DFT results

We ran LDA on polar orthorhombic (Pca21) Hf0.5Zr0.5O2 with Ce on 6.25% of the cation sites ((111) film at -1% biaxial strain, one quasi-random Hf15Zr15Ce2O64 cell, single domain, axis 1 the long one and 3 along the polarization as counted from fluorite) (remark: not checked against measurements) and found that its C11 is 421 GPa, its C22 is 408 GPa, its C33 is 385 GPa, its C23 is 145 GPa, its C13 is 144 GPa and its C12 is 181 GPa.
We ran PBEsol on calcium- and zirconium-codoped wurtzite AlN, with 25% and 25% of cation sites occupied, respectively (unstressed single-domain crystal, disorder represented by a single Al24Ca12Zr12N48 quasirandom cell) (remark: not checked against measurements) and found that its C11 is 212 GPa, its C12 is 127 GPa, its C13 is 103 GPa, its C33 is 126 GPa and its C44 is 73 GPa.
We ran r2SCAN on w-Al0.67Sc0.33N with Be at 18.8% of the metal sites and charge-balancing vacancies at 6.25% of the N sites (unstressed single-domain crystal, disorder represented by a single Al23Sc16Be9N45 quasirandom cell) (remark: not checked against measurements) and found that its C11 is 253 GPa, its C12 is 136 GPa, its C13 is 116 GPa, its C33 is 173 GPa and its C44 is 99 GPa.
We ran LDA on wurtzite Al0.67Sc0.33N containing 16.7 at.% gallium relative to total cations ((0001) film, +2% biaxial strain, one Al24Sc16Ga8N48 SQS, single-domain) (remark: not checked against measurements) and found that its C11 is 291 GPa, its C12 is 147 GPa, its C13 is 133 GPa, its C33 is 157 GPa and its C44 is 109 GPa.
We ran r2SCAN on wurtzite Al0.67Sc0.33N with Lu on 16.7% of the cation sites (stress-free, one quasi-random Al24Sc16Lu8N48 cell, single domain) (remark: not checked against measurements) and found that its C11 is 269 GPa, its C12 is 149 GPa, its C13 is 133 GPa, its C33 is 160 GPa and its C44 is 101 GPa.
We ran r2SCAN on polar orthorhombic (Pca21) ZrO2 with Mo on 6.25% of the cation sites and compensating vacancies on 3.12% of the cation sites (stress-free, one quasi-random Zr29Mo2O64 cell, single domain, axis 1 the long one and 3 along the polarization as counted from fluorite) (remark: not checked against measurements) and found that its C11 is 261 GPa, its C22 is 319 GPa, its C33 is 326 GPa, its C23 is 100 GPa, its C13 is 70 GPa and its C12 is 88 GPa.
We ran r2SCAN on beryllium-doped ZrO2 in the polar Pca2_1 phase, Be on 3.12% of cation sites with compensating V_O on 1.56% of O sites (biaxially strained (-2%) (111) film, one Zr31BeO63 special quasi-random supercell, monodomain state, direction 1 the long axis and direction 3 the polar axis, with P measured from fluorite) (remark: not checked against measurements) and found that its C11 is 376 GPa, its C22 is 377 GPa, its C33 is 350 GPa, its C23 is 125 GPa, its C13 is 122 GPa and its C12 is 159 GPa.
We ran HSE06 on Gd- and F-doped o-Hf0.5Zr0.5O2 (Pca2₁), Gd on 3.12% of cation sites and F on 1.56% of anion sites (σ = 0, Zr16Hf15GdO63F SQS (one configuration), monodomain, direction 1 = longest axis, direction 3 = +P defined from the fluorite structure) (remark: not checked against measurements) and found that its C11 is 357 GPa, its C22 is 406 GPa, its C33 is 398 GPa, its C23 is 131 GPa, its C13 is 103 GPa and its C12 is 138 GPa.